{"compound": "HCl on amorphous SiO₂ with 2.1 trimethylsiloxy (OSiMe3) and 2.1 OH groups per nm²", "system": "coverage 0.69 per nm², intact", "method": "RPBE-D3//r2SCAN+rVV10", "remark": "not checked against measurements; one small patch, and a learned potential made the glass; the surface is metastable, as it has a lower form", "adsorption energy (negative if bound) [eV]": -0.37}
{"compound": "NH₂ on amorphous HfO₂ with 6.7 OH/nm²", "system": "coverage 0.84 per nm², intact", "method": "HSE06-D3//r2SCAN+rVV10", "remark": "not checked against measurements; one small patch, and a learned potential made the glass; at best metastable, as a reacted form is lower in r2SCAN+rVV10", "adsorption energy (negative if bound) [eV]": -0.87}